DFT results

A neutral Mn vacancy (12-fold site) in W3Mn3C [Fd-3m] (28-atom cell, from the pure elements) was studied in PET-OMat-S (machine-learned potential), where its defect formation energy equals 1.83 eV.

Within RPBE, intermetallic CuPt [P4/mmm] is found to have a volume of 14.3 Å³/atom.

Within PBE, the (11-20) facet of tantalum tungsten nitride (TaWN2) [P3m1] (slab thickness = 9.1 Å) is found to have a work function of 4.22 eV.

Ta_Ti in barium zirconium titanium oxide (Ba2ZrTiO6) [P4mm] (1 of 4 replaced) was studied in PBEsol, where its substitution energy equals 0.87 eV.